DFT results

According to LDA, Sn5Ge11 (space group Pmm2, orthorhombic) has a density of states within about 0.4 eV of the Fermi level of 0.062 states/eV per atom. According to GGA-PBE, TiSiO4 (space group P-42_1m, tetragonal) has a calculated band gap of 1.6 eV. At the rev-vdW-DF2 level, Mo4SeTe7 (space group P3m1, trigonal) (-1% uniaxial strain along [1-100]) shows a volume of 25 Å³ per atom. According to GGA-PBE, defect chalcopyrite CdIn2Se4 (space group I-4) has a lattice constant a of 5.995 Å, a lattice constant c of 11.78 Å, a density of 5.164 g/cm³, a mean distance to the nearest neighbour of 2.644 Å, a shortest distance from In to its first shell of neighbours of 2.635 Å and a longest distance from In to its first shell of neighbours of 2.638 Å. In the lab, CdIn2Se4 (I-4) shows a = 5.81, c = 11.62 Å (β) and a density of 5.54 g/cm³ (β). At the GGA-PBE level, ZrMoN2 (space group R-3m, rhombohedral) (+4.5% uniaxial strain along [1-100], other dimensions held) shows a density of states within about 0.2 eV of the Fermi level of 0.625 states/eV per atom, a mean Fermi velocity of 3.868 10⁵ m/s, an energy relative to the unstrained cell of 26.22 meV/atom and a uniaxial stress, positive in tension of 15.53 GPa. According to GGA-PBE, Hg5ZnSSe5 (space group Pm, monoclinic) has an energy of formation of -0.3 eV per atom. According to GGA-PBE, Ge2Sn (space group P3m1, trigonal) has a density of states within about 0.4 eV of the Fermi level of 0.142 states/eV per atom. According to PBEsol+D3(BJ), GeC (space group P3m1, trigonal) has a mean electron mass of 0.42 electron masses. At the GGA-PBEsol level, SrTiNi2Bi2 (space group R3m, rhombohedral) shows an energy of formation of -0.4 eV per atom. At the r²SCAN level, Cd2Zn3S4Se (space group R3m, rhombohedral) shows a lowest optical phonon at the zone centre (negative if imaginary) of 32.64 cm⁻¹, a mean electronic relative permittivity of 5.650 and a long-wavelength refractive index (mean over directions) of 2.377. At the PBE+D3(BJ) level, NbWSSe3 (space group P3m1, trigonal) (+2% biaxial strain in the (0001) plane, other dimensions held) shows a density of states within about 0.2 eV of the Fermi level of 0.503 states/eV per atom, an energy relative to the unstrained cell of 10.32 meV/atom and a mean in-plane stress, positive in tension of 4.227 GPa. According to GGA-PBEsol, Li2TiMoO6 (space group R3) (+3% biaxial strain in the (11-20) plane) (remark: doubtful) has a mean electron mass of 1.85 electron masses. According to GGA-PBE, In2O3 (space group P-3m1) (remark: doubtful: it includes the strain energy of another functional's geometry) has an energy of formation of -1.4 eV per atom. In the lab, In2O3 (Ia-3) shows a formation enthalpy of -930.9 kJ/mol (298 K). According to SevenNet-l3i5 (machine-learned potential), Y4PSe3 (space group Pm-3m, cubic) has a volume of 24 Å³ per atom. According to GFN1-xTB (tight binding), HfTi3O8 (space group Imm2) has an energy relative to the Cmmm order of -3.240 meV/atom. At the PBE+D3(BJ) level, LaSbN2I2 (space group Pmm2, orthorhombic) (at 4 GPa) shows a longest distance from Sb to its first shell of neighbours of 2.191 Å and a change in volume of -9.182 %. At the r2SCAN+D3(BJ) level, rhombohedral WS2 shows a static permittivity of 11. At the GFN1-xTB (tight binding) level, Ga3PAs2 (space group P3m1, trigonal) shows a shear modulus (Hill average) of 30.52 GPa, a Young's modulus (Hill average) of 78.40 GPa, an elastic constant C11 of 106.1 GPa, an elastic constant C12 of 43.90 GPa, an elastic constant C13 of 33.47 GPa and an elastic constant C33 of 111.5 GPa. According to EAM (force field), Co (space group Fm-3m) has a bulk modulus of 175 GPa. In experiments on it, the bulk modulus is 187 GPa (fcc). According to LDA, Ti3Mo3C2N4 (space group P3m1, trigonal) has an energy of formation of -1.1 eV per atom. At the LDA level, RuCo3Si8 (space group R-3m) (remark: doubtful: it includes the strain energy of another functional's geometry) shows an energy of formation of -0.5 eV per atom. At the GGA-PBE level, Ge5Si3C2 (space group Cm) shows a calculated band gap of 0.0 eV. At the LDA level, YScIn2N4 (space group R-3m) shows a calculated band gap of 1.0 eV. According to r²SCAN, Ag2TaNbO6 (space group R3) (+2.4% biaxial strain in the (11-20) plane, other dimensions held) (remark: doubtful) has a hole mass (harmonic mean over directions) of 2.020 m_e.